Calculated properties

r2SCAN predicts that MgGaAlO4 [Imma] has an electronic permittivity by r2SCAN of 3.25.

HSEsol gives LiCaBr3Cl2 [Ima2] a volume of 28 Å³/atom.